Calculations on melilite-type Sr2MgGe2O7 with DFT (r2SCAN) yield an isochoric specific heat at 298 K of 0.497 J/(g K).
With r2SCAN + SOC, we obtain for p-type transport in tetragonal Sr5Bi3F (No. 140) (remark: The undoped crystal's own electrons and holes change the coefficient by 10 μV/K or more up to 10¹⁸ per cm³ at 300 K, up to 10¹⁹ at 600 K and up to 10¹⁹ at 900 K, and the second set's often at heavier doping and lower temperature too. Those values hang on the gap, and on giving electrons and holes the same relaxation time. r2SCAN usually makes a gap too narrow. HSE06 gives these bands a gap of 0.01 eV) a Seebeck coefficient at 300 K (doping 1e+18 per cm³) of 229 μV/K, a Seebeck coefficient at 300 K (doping 1e+19 per cm³) of 130 μV/K and a Seebeck coefficient at 300 K (doping 1e+20 per cm³) of 50 μV/K.